Simulation summary

compound & space group & functional & result \\
\hline
VPd$_6$Bi & P4/mmm, tetragonal & DFT-r2SCAN & electrons per atom (filled shells, V 3d) 3.6; band centre from the Fermi level (filled shells, V 3d) -1.93 eV; electrons per atom (filled shells, Pd 4d) 9.3; band centre from the Fermi level (filled shells, Pd 4d) -3.00 eV; electrons per atom (filled shells, Bi 6s) 1.7; band centre from the Fermi level (filled shells, Bi 6s) -11.42 eV \\
RbCuUS$_4$ & P$\bar{1}$, triclinic & DFT-r2SCAN & electrons per atom (filled shells, Rb 4p) 6.0; band centre from the valence band top (filled shells, Rb 4p) -10.66 eV; electrons per atom (filled shells, Cu 3d) 9.6; band centre from the valence band top (filled shells, Cu 3d) -2.15 eV; electrons per atom (filled shells, U 6d) 2.6; electrons per atom (filled shells, U 5f) 2.8 \\
Li$_3$AgBr$_4$ & Pmn2$_1$, orthorhombic & r2SCAN+rVV10 & electrons per atom (filled shells, Ag 4d) 9.9; band centre from the valence band top (filled shells, Ag 4d) -1.54 eV; electrons per atom (filled shells, Br 4p) 5.7; band centre from the valence band top (filled shells, Br 4p) -1.86 eV \\
Dy$_3$GaS$_6$ & Cmc2$_1$, orthorhombic & DFT-r2SCAN & electrons per atom (filled shells, Dy 5d) 1.8; electrons per atom (filled shells, Ga 4s) 0.9; band centre from the valence band top (filled shells, Ga 4s) -7.62 eV; electrons per atom (filled shells, Ga 4p) 1.7; electrons per atom (filled shells, S 3p) 4.7; band centre from the valence band top (filled shells, S 3p) -2.04 eV \\
Sc$_2$Co & C2/m, monoclinic & DFT-r2SCAN & electrons per atom (filled shells, Sc 3d) 1.9; band centre from the Fermi level (filled shells, Sc 3d) -1.47 eV; electrons per atom (filled shells, Co 3d) 7.9; band centre from the Fermi level (filled shells, Co 3d) -1.92 eV \\
Y5Ag2Bi & I4/mcm & DFT-r2SCAN & electrons per atom (filled shells, Bi 6p) 3.8; band centre from the Fermi level (filled shells, Bi 6p) -2.98 eV \\
La2PdZn4Ge3 & P-4m2 & DFT-r2SCAN & electrons per atom (filled shells, La 5d) 2.4; band centre from the Fermi level (filled shells, La 5d) -2.69 eV; electrons per atom (filled shells, La 4f) 0.2; band centre from the Fermi level (filled shells, La 4f) -1.89 eV; electrons per atom (filled shells, Pd 4d) 9.4; band centre from the Fermi level (filled shells, Pd 4d) -3.00 eV \\
LaMgNi$_{10}$ & Pmmm, orthorhombic & DFT-r2SCAN & electrons per atom (filled shells, La 5d) 2.6; band centre from the Fermi level (filled shells, La 5d) -2.90 eV; electrons per atom (filled shells, La 4f) 0.3; band centre from the Fermi level (filled shells, La 4f) -1.83 eV; electrons per atom (filled shells, Ni 3d) 8.8; band centre from the Fermi level (filled shells, Ni 3d) -1.94 eV \\
Ba2LaBiO6 & R-3 & DFT-r2SCAN & electrons per atom (filled shells, Bi 6s) 1.0; band centre from the valence band top (filled shells, Bi 6s) -7.75 eV; electrons per atom (filled shells, Bi 6p) 1.1; band centre from the valence band top (filled shells, Bi 6p) -3.19 eV; electrons per atom (filled shells, O 2p) 5.0; band centre from the valence band top (filled shells, O 2p) -1.16 eV \\
CmSb$_3$S$_6$ & P2$_1$/m, monoclinic & r2SCAN+rVV10 & electrons per atom (filled shells, S 3p) 4.6; band centre from the valence band top (filled shells, S 3p) -2.76 eV \\
BaIr6In12 & R-3m & DFT-r2SCAN & electrons per atom (filled shells, Ba 5p) 5.9; band centre from the Fermi level (filled shells, Ba 5p) -14.36 eV; electrons per atom (filled shells, Ir 5d) 8.2; band centre from the Fermi level (filled shells, Ir 5d) -2.22 eV; electrons per atom (filled shells, In 5s) 1.1; band centre from the Fermi level (filled shells, In 5s) -5.79 eV \\
BaCu$_2$Sb$_2$Se$_6$ & P$\bar{1}$, triclinic & r2SCAN+rVV10 & electrons per atom (filled shells, Sb 5p) 2.6; electrons per atom (filled shells, Se 4p) 4.7; band centre from the valence band top (filled shells, Se 4p) -2.79 eV \\
LaRh$_2$Al$_3$ & P6/mmm, hexagonal & DFT-r2SCAN & electrons per atom (filled shells, La 5d) 2.2; band centre from the Fermi level (filled shells, La 5d) -2.24 eV; electrons per atom (filled shells, La 4f) 0.2; band centre from the Fermi level (filled shells, La 4f) -2.05 eV; electrons per atom (filled shells, Rh 4d) 8.4; band centre from the Fermi level (filled shells, Rh 4d) -2.64 eV \\
NiV$_2$S$_5$ & Cmcm, orthorhombic & r2SCAN+rVV10 & electrons per atom (filled shells, Ni 3d) 8.6; band centre from the Fermi level (filled shells, Ni 3d) -2.64 eV; electrons per atom (filled shells, V 3d) 3.8; band centre from the Fermi level (filled shells, V 3d) -2.94 eV; electrons per atom (filled shells, S 3p) 4.4; band centre from the Fermi level (filled shells, S 3p) -3.60 eV \\
Sm2Ru3Si5 & P4/mnc & DFT-r2SCAN & electrons per atom (filled shells, Sm 5d) 2.4; band centre from the Fermi level (filled shells, Sm 5d) -2.80 eV; electrons per atom (filled shells, Ru 4d) 7.5; band centre from the Fermi level (filled shells, Ru 4d) -2.84 eV; electrons per atom (filled shells, Si 3p) 2.7; band centre from the Fermi level (filled shells, Si 3p) -3.81 eV \\
ZrPtSn & P63mc & DFT-r2SCAN & electrons per atom (filled shells, Zr 4d) 3.0; band centre from the Fermi level (filled shells, Zr 4d) -2.93 eV; electrons per atom (filled shells, Pt 5d) 8.9; band centre from the Fermi level (filled shells, Pt 5d) -4.43 eV; electrons per atom (filled shells, Sn 5s) 1.4; band centre from the Fermi level (filled shells, Sn 5s) -8.72 eV \\
SrGeN$_2$ & C2/c, monoclinic & DFT-r2SCAN & electrons per atom (filled shells, Ge 4s) 0.9; band centre from the valence band top (filled shells, Ge 4s) -9.60 eV; electrons per atom (filled shells, Ge 4p) 1.2; band centre from the valence band top (filled shells, Ge 4p) -3.58 eV; electrons per atom (filled shells, N 2p) 4.5; band centre from the valence band top (filled shells, N 2p) -1.96 eV \\
Ba$_5$Y$_8$Zn$_4$O$_{21}$ & I4/m, tetragonal & DFT-r2SCAN & electrons per atom (filled shells, O 2p) 5.1; band centre from the valence band top (filled shells, O 2p) -1.86 eV \\
ScTi$_2$NiIr$_2$Al$_3$ & Amm2, orthorhombic & DFT-r2SCAN & electrons per atom (filled shells, Ir 5d) 8.0; band centre from the Fermi level (filled shells, Ir 5d) -3.20 eV; electrons per atom (filled shells, Al 3p) 2.4; band centre from the Fermi level (filled shells, Al 3p) -3.20 eV \\
Rb$_3$Ag$_2$NiCl$_9$ & P$\bar{3}$m1, trigonal & r2SCAN+U+rVV10 & electrons per atom (filled shells, Rb 4p) 6.0; band centre from the Fermi level (filled shells, Rb 4p) -9.38 eV; electrons per atom (filled shells, Ag 4d) 9.5; band centre from the Fermi level (filled shells, Ag 4d) -3.54 eV; electrons per atom (filled shells, Ni 3d) 8.3; band centre from the Fermi level (filled shells, Ni 3d) -3.78 eV \\
La2MgPt4Si3 & P-4m2 & DFT-r2SCAN & electrons per atom (filled shells, La 5d) 2.2; band centre from the Fermi level (filled shells, La 5d) -2.88 eV; electrons per atom (filled shells, La 4f) 0.2; band centre from the Fermi level (filled shells, La 4f) -2.34 eV; electrons per atom (filled shells, Pt 5d) 9.0; band centre from the Fermi level (filled shells, Pt 5d) -4.02 eV \\
Eu2Mo3O12 & Pba2 & DFT-r2SCAN & electrons per atom (filled shells, O 2p) 4.7; band centre from the valence band top (filled shells, O 2p) -1.97 eV \\
ZnScInS4 & Imma & DFT-r2SCAN & electrons per atom (filled shells, S 3p) 4.9; band centre from the valence band top (filled shells, S 3p) -2.10 eV \\
K$_6$OS$_2$ & P2$_1$/c, monoclinic & r2SCAN+rVV10 & electrons per atom (filled shells, K 3p) 6.0; band centre from the valence band top (filled shells, K 3p) -13.65 eV; electrons per atom (filled shells, O 2p) 5.4; band centre from the valence band top (filled shells, O 2p) -0.14 eV; electrons per atom (filled shells, S 3p) 5.3; band centre from the valence band top (filled shells, S 3p) -0.98 eV \\